Ni3Sb2As2 (P21/c), (010) surface, 9.5 Å film by HSE06 => calculated E_gap 0.0 eV
tetragonal Ir₃Rh (I4/mmm, No. 139) by PBEsol => calculated E_gap 0.0 eV
Al2O3 (Cmc21), (100) surface, 19.4 Å film by HSE06 => calculated E_gap 3.4 eV [experiment: bulk Al2O3 (corundum, R-3c): band gap 9.1 eV (300 K, normal-incidence specular reflectance)]
cubic LiMoOsAl (F-43m, No. 216), (110) face, 6.4 Å thin film by PBEsol => calculated E_gap 0.0 eV
tetragonal SrAgAl₅Ga (P4mm, No. 99) by HSE06 => calculated E_gap 0.0 eV
ZnPo (F-43m), (110) surface, 11.1 Å film by HISS => calculated E_gap 1.6 eV
In2PAs (Pca21) by HSE06 (remark: doubtful: the gap is so narrow that the bands may be crossed or inverted) => calculated E_gap 0.1 eV
trigonal LiCrSe₂ (P-3m1, No. 164) by HSE06 => calculated E_gap 1.4 eV
rhombohedral RaRhF₆ (R-3m, No. 166), (11-20) face, 7.6 Å thin film by HSE06 => calculated E_gap 2.4 eV
tetragonal AuInTe₂ (I-42m, No. 121), (001) face, 6.9 Å thin film by HSE06 => calculated E_gap 2.3 eV
SrZn2As2, (100) film, about 8 Å thick (on the ordered crystal's own axes), with Bi for the outermost As by HSE06 => calculated E_gap 0.0 eV
tetragonal SrMg₂InGe (I4mm, No. 107), (100) face, 6.8 Å thin film by HSE06 => calculated E_gap 0.0 eV
orthorhombic Ni₃CuAl₂ (Cmmm, No. 65), (100) face, 6.9 Å thin film by HSE06 => calculated E_gap 0.0 eV
triclinic CoIr₃Sb₄P₄ (P1, No. 1) by r2SCAN => calculated E_gap 0.7 eV
Zr6C3N2 (C2/m), (110) surface, 4.7 Å film by HSE06 => calculated E_gap 0.0 eV
orthorhombic NbSe₂ (niobium(IV) selenide) (Cmcm, No. 63) by HSE06+D3(BJ) => calculated E_gap 0.0 eV [experiment: NbSe2 (P63/mmc): band gap 0 eV (a metal, no gap)]